1. MgPd2Ga [Fm-3m]: DFT-r2SCAN V/N 14.9 Å3/atom
2. MgRh2Ge [Pnma]: DFT-r2SCAN V/N 15.0 Å3/atom
3. magnesium gallium phosphide (Mg3GaP3) [P21/c]: DFT-r2SCAN V/N 21.6 Å3/atom
4. scandium copper germanide (ScCuGe) [P-62m]: DFT-r2SCAN net magnetization 0.00 Bohr magnetons per atom